DFT results

In2BiSe [R-3m] by rev-vdW-DF2 (remark: without LO-TO splitting) => highest phonon wavenumber at q = 0 (without LO–TO splitting) 113 cm^-1